First-principles data

tetragonal Hf2PdNi3Al2 in P-4m2, Ni-site Mn (site 2 of 3), 1 in 12 | TM | N(E) within ~0.4 eV of EF: 0.639 states/eV per atom
monoclinic NbSnPt2S8 in C2/m, neutral antisite Sn on the Pt sublattice, 24-atom cell | r2SCAN+rVV10 (remark: doubtful: the cells may differ in a second way, such as a distortion that only some of them made, so their differences needn't come from the stated change) | N(E) within ~0.4 eV of EF: 0.191 states/eV per atom
cubic Lu2Ru2O7 in Fd-3m | r2SCAN | lattice parameter along the a axis: 10.05 Å [experimental value: a = 10.103 Å (pyrochlore)]
tetragonal Co3Si in I4/mcm, (101)-oriented surface, 6.0 Å film | PBEsol | work function: 4.99 eV
SbSeCl, Se-site N in a sheet, 1 in 10 | HSE06 (remark: doubtful) | electron affinity: 6.23 eV
orthorhombic K2P3 in Fmmm, neutral P monovacancy (4-fold site), 30-atom cell, P-rich | r2SCAN+D3(BJ)-ATM (remark: doubtful: it includes the strain energy of another functional's geometry) | E_f: 1.43 eV
orthorhombic Fe3Pd5 in Cmmm | PBEsol+DMFT | largest screened d-shell local moment in the paramagnetic phase: 2.857 μ_B | max. instantaneous d moment: 2.988 μ_B
tetragonal Zr4Ru in I4/m, (110)-oriented surface, 11.0 Å film | optB88-vdW (remark: doubtful: it includes the strain energy of another functional's geometry) | E_surf: 1.67 J/m2
monoclinic In6N2P3Sb in Pm, P-site S (site 2 of 3), 1 in 6 | PBEsol | substitution energy: -0.73 eV
Sn2GeSi5 in P3m1, Sb substituting for Ge (site 2 of 2), 1 in 6 | LDA (remark: doubtful: it includes the strain energy of another functional's geometry) | substitution energy: 0.70 eV
Nb3WMo2 in Cmmm, (100) surface, 6.8 Å film | HSEsol | N(E) within ~0.2 eV of EF: 0.873 states/eV per atom
rhombohedral IrPt in R-3m, (10-11)-oriented surface, 7.1 Å film | optB88-vdW | work function: 5.42 eV